DFT results

1. YNiAs (P4/nmm): PBE formation energy -0.97 eV per atom
2. NH4CoCl3 (P63): r²SCAN+rVV10 lead of parallel spins over the best other order -63 meV per magnetic atom
3. ThTaN3 (Pm-3m): PBE net magnetic moment 0.00 μB per atom
4. KRhPtSb2 (P4/nmm): r²SCAN bulk modulus 31 GPa